Calculated properties

Task: estimate the DFT (PBEsol) result for hexagonal cobalt(0001) surface in P6/mmm, #191 (t$_{film}$ = 8.8 Å).
Answer: γ$_{surf}$ 3.15 J m-2
In experiments on Co (Fm-3m), the mean surface energy is 1.95 J/m² (solid-vapour, near melting point).

Q: What does HSE03 give for the (010) surface of In3AsS3 in Cm (10.1 Å film) (remark: doubtful: it includes the strain energy of another functional's geometry)?
A: The γ$_{surf}$ is 0.38 J m-2.

Task: estimate the HSE06 hybrid DFT result for the (100) surface of Y2RhNiAl in Imm2 (6.2 Å film) (remark: doubtful: it includes the strain energy of another functional's geometry).
Answer: γ$_{surf}$ 1.43 J m-2

Q: What does HSE06 hybrid DFT give for AlB2-type BaGa$_{2}$(11$\bar{2}$0) surface (t$_{film}$ = 17.5 Å) (remark: doubtful: it includes the strain energy of another functional's geometry)?
A: The γ$_{surf}$ is 0.89 J m-2.

Task: estimate the DFT (PBEsol) result for the (101) surface of Sc3RhAu2 in P4/mmm (9.4 Å film).
Answer: γ$_{surf}$ 1.64 J m-2

Q: What does DFT (PBEsol) give for trigonal LaScPd$_{2}$Ga$_{2}$(10$\bar{1}$0) surface in P$\bar{3}$m1, #164 (t$_{film}$ = 7.7 Å)?
A: The γ$_{surf}$ is 1.44 J m-2.

Task: estimate the MACE-MPA-0 (machine-learned potential) result for hexagonal Sc$_{6}$PtSe$_{2}$(10$\bar{1}$0) surface in P$\bar{6}$2m, #189 (t$_{film}$ = 12.9 Å).
Answer: γ$_{surf}$ 0.60 J m-2

Q: What does HSE12s give for the (010) surface of Al5P2As2Sb in Cm (6.0 Å film) (remark: doubtful: it includes the strain energy of another functional's geometry)?
A: The γ$_{surf}$ is 0.88 J m-2.

Q: What does DFT (PBEsol) give for tetragonal CoPd$_{2}$(001) surface in I4/mmm, #139 (t$_{film}$ = 11.1 Å)?
A: The γ$_{surf}$ is 1.77 J m-2.

Task: estimate the vdW-DF-C09 result for tetragonal Sr$_{2}$Zn$_{3}$As$_{2}$O$_{2}$(100) surface in I4/mmm, #139 (t$_{film}$ = 6.1 Å) (remark: doubtful: it includes the strain energy of another functional's geometry).
Answer: γ$_{surf}$ 1.28 J m-2

Task: estimate the DFT (PBEsol) result for tetragonal Mg$_{2}$CdZn$_{2}$Se$_{5}$(100) surface in I$\bar{4}$m2, #119 (t$_{film}$ = 4.1 Å).
Answer: γ$_{surf}$ 0.36 J m-2

Task: estimate the r2SCAN meta-GGA result for the (010) surface of Sr2Bi2O2Te3 in C2/m (6.4 Å film).
Answer: γ$_{surf}$ 0.68 J m-2

Task: estimate the HSE06 hybrid DFT result for rhombohedral Y$_{2}$Ga$_{2}$Se(11$\bar{2}$0) surface in R$\bar{3}$m, #166 (t$_{film}$ = 6.1 Å) (remark: doubtful: it includes the strain energy of another functional's geometry).
Answer: γ$_{surf}$ 1.23 J m-2

Task: estimate the r2SCAN meta-GGA result for tetragonal IrPtNi$_{2}$Al$_{4}$(100) surface in I4mm, #107 (t$_{film}$ = 6.1 Å).
Answer: γ$_{surf}$ 1.76 J m-2

Task: estimate the r2SCAN meta-GGA result for monoclinic ScInZnSe$_{3}$(010) surface in P2$_{1}$/m, #11 (t$_{film}$ = 3.9 Å).
Answer: γ$_{surf}$ 0.35 J m-2

Q: What does PBEsol+U give for tetragonal NbVO$_{5}$(100) surface in P4/nmm, #129 (t$_{film}$ = 10.2 Å) (remark: doubtful: it includes the strain energy of another functional's geometry)?
A: The γ$_{surf}$ is 0.78 J m-2.

Q: What does HSE06 hybrid DFT give for trigonal K$_{2}$PdNiH$_{6}$(11$\bar{2}$0) surface in P$\bar{3}$m1, #164 (t$_{film}$ = 8.4 Å) (remark: doubtful: it includes the strain energy of another functional's geometry)?
A: The γ$_{surf}$ is 0.33 J m-2.

Task: estimate the HSE06 hybrid DFT result for the (110) surface of LaYAgCu in F-43m (10.2 Å film) (remark: doubtful: it includes the strain energy of another functional's geometry).
Answer: γ$_{surf}$ 0.89 J m-2

Task: estimate the vdW-DF3-opt1 result for trigonal Ta$_{2}$NbCN$_{2}$(11$\bar{2}$0) surface in P3m1, #156 (t$_{film}$ = 8.9 Å) (remark: doubtful: it includes the strain energy of another functional's geometry).
Answer: γ$_{surf}$ 3.24 J m-2

Q: What does DFT-LDA give for tetragonal LaRu$_{2}$Ge$_{2}$(100) surface in I4/mmm, #139 (t$_{film}$ = 8.5 Å) (remark: doubtful: it includes the strain energy of another functional's geometry)?
A: The γ$_{surf}$ is 2.06 J m-2.

Q: What does MACE-MPA-0 (machine-learned potential) give for orthorhombic Hf$_{3}$Ti$_{2}$C$_{5}$(010) surface in Immm, #71 (t$_{film}$ = 6.8 Å)?
A: The γ$_{surf}$ is 2.03 J m-2.

Q: What does PET-OMat-S (machine-learned potential) give for the (11-20) surface of RuCo3Cu in R3m (6.3 Å film)?
A: The γ$_{surf}$ is 2.27 J m-2.

Q: What does HSE06 hybrid DFT give for orthorhombic Au$_{3}$In$_{5}$Sb(010) surface in Imm2, #44 (t$_{film}$ = 20.9 Å) (remark: doubtful: it includes the strain energy of another functional's geometry)?
A: The γ$_{surf}$ is 0.60 J m-2.

Q: What does HSE06 hybrid DFT give for trigonal TlNiGaF$_{6}$(11$\bar{2}$0) surface in P312, #149 (t$_{film}$ = 10.4 Å)?
A: The γ$_{surf}$ is 0.41 J m-2.